First-principles data

gas-phase dissociative electron attachment e⁻ + StBu → (CH3)2CS⁻ + CH3, parent molecule: tert-butanethiyl radical by CCSD(T)//ωB97X-D3(BJ) (remark: not checked against measurements) → 0 K thermochemical threshold energy 1.13 eV